Simulation summary

* InGaZnO4 (amorphous, quench rate = 270 K/ps), O vacancy holding one H (charge 0; as H on metal; the missing O was bonded to 2 In, 1 Ga and 1 Zn; nearest metals Ga at 1.8 Å, Zn at 1.8 Å, In at 2.3 Å, In at 3.5 Å and In at 3.6 Å): HSE06 hybrid DFT (remark: not checked against measurements; a learned potential made the glass) excess energy over the mean of the next higher and next lower charge states (positive means never the ground state) 1.35 eV